First-principles data

| formula | case | functional | distance between the Ir and N atoms whose bond is broken in the reaction [Å] | MBO(Ir–N) for the bond broken during the reaction | distance between the H and O atoms whose bond is broken in the reaction [Å] | MBO(H–O) for the bond broken during the reaction | Ir-O bond distance (bond that forms during the reaction) [Å] | Ir-O MBO (bond formed on reaction) |
|---|---|---|---|---|---|---|---|---|
| product complex of the gas-phase protolysis Ir(Me-amd)(CO)2 + HCOOH → Ir(HCOO)(CO)2 + HMe-amd | singlet; HMe-amd: N,N'-dimethylacetamidine, Me-amd: N,N'-dimethylacetamidinate | ωB97X-D3(BJ) | 2.10 | 0.49 | 3.10 | 0.00 | 2.07 | 0.51 |